{"compound": "amorphous mixed oxide of indium, gallium and zinc in the atomic proportions 3:1:2", "system": "O atom (of a hydroxyl; neighbours Zn at 2.01 Å (which has 5 O), Zn at 2.04 Å (4 O), Zn at 2.08 Å (5 O); H at 1.007 Å; 1.01 Å from the defect) at interstitial H (charge +1; as a hydroxyl; nearest metals Zn at 2.3 Å, Zn at 2.3 Å, Zn at 2.5 Å, In at 2.6 Å and In at 2.7 Å)", "method": "r²SCAN ΔSCF", "remark": "a learned potential made the glass; without the cell's charged background, about 0.2 eV higher per unit of positive charge", "EB(O 1s) − ⟨EB(O 1s, defect-free film)⟩ [eV]": 0.76}
{"compound": "SiO2 on Si(001) under 1.5% biaxial tension", "system": "O atom (bonded to 2 Si at 1.60 Å with an angle of 149°; 5.2 Å into the amorphous SiO2 from the interface) in a stack", "method": "r²SCAN ΔSCF on HSE06 geometries", "remark": "atoms' shifts narrowly missed their lab check; one small model of the interface", "oxygen 1s binding energy minus its average over the interior of the amorphous SiO2 layer [eV]": -0.15}